Formula; Symmetry; System; Functional; Remark; Result
orthorhombic BaAg2SnS4 (barium silver tin sulfide); I222, #23; -; r2SCAN+rVV10; without LO-TO splitting; maximum zone-center phonon frequency (no LO-TO splitting) 353 cm^-1
hexagonal SrAl9ZrO18B; P63/m, #176; -; r2SCAN; -; "G-modulus 130 GPa; E-modulus 324 GPa"
orthorhombic intermetallic SrCa2Ga4; Immm, #71; spin-orbit: if heavy; phonons alone in r2SCAN, at 300 K; -; "intrinsic (phonon-limited) resistivity ρe-ph at T = 300 K (r²SCAN plus SOC correction, if any) 46.49 μΩ-cm; electronic mean free path ℓ at T = 300 K from r²SCAN, with any spin–orbit coupling correction included 4.8 nm"
β-TaON; P21/c; -; r2SCAN; -; "Debye sound velocity 3.99 km/s; maximum speed of sound in any direction 7.22 km/s; lowest elastic wave velocity along any direction 2.92 km/s; polycrystalline acoustic impedance 72.6 MRayl; Cahill–Watson–Pohl κL,min at T = 300 K 1.29 W/(m K)"
K2NiF4-type MnSr2O4; -; -; r2SCAN; -; magnetic moment per atom 0.00 μB per atom
hexagonal intermetallic Zr2RuGa3; P63/mmc, #194; -; r2SCAN; -; "G-modulus 88 GPa; E-modulus 221 GPa"
tetragonal ScTiO (scandium titanium oxide); P4/nmm, #129; -; r2SCAN; -; volume 13.3 Å3/atom
monoclinic CuPdF4 (copper palladium fluoride); P21/c, #14; -; r2SCAN; -; volume 13.1 Å3/atom
Ca4SiO6; R-3c; -; HSE06; -; calculated energy band gap 5.74 eV
Pd5InAl2; I4/mmm; -; r2SCAN; -; volume 15.2 Å3/atom
rhombohedral CaBi2Te4 (calcium bismuth telluride); R-3m, #166; -; r2SCAN+rVV10; -; low-frequency dielectric constant 36.7
rhombohedral Gd3CuO6 (gadolinium copper oxide); R-3, #148; -; r2SCAN+U; -; "calculated density 7.52 g/cm³; formation energy ΔEcp relative to the most competing phases 106 meV atom⁻¹"